Computed values

Within r2SCAN meta-GGA, monoclinic Ga2 Po3 Te1 Zn1 (space group Cm) is found to have an E_mix (ref. ZnGa2Po4 and ZnGa2Te4, both Fmm2) of 0.641 meV per atom.